First-principles data

Nd2O2(CN2) [P-3m1] was studied in r2SCAN+D4, where its volume per atom equals 15.6 Å3/atom.

Na<sub>2</sub>Mg<sub>5</sub>HfTa<sub>4</sub>Ru<sub>4</sub> [I4mm, no. 107] was studied in r2SCAN, where its volume per atom equals 19.9 Å3/atom.

Within r2SCAN+U, CsCu<sub>3</sub>Co<sub>4</sub>Ge<sub>2</sub>O<sub>12</sub> [Amm2, no. 38] is found to have a volume per atom of 12.2 Å3/atom.

Li<sub>5</sub>Ta<sub>6</sub>Se<sub>12</sub> [P31m, no. 157] was studied in r2SCAN, where its volume per atom equals 18.8 Å3/atom.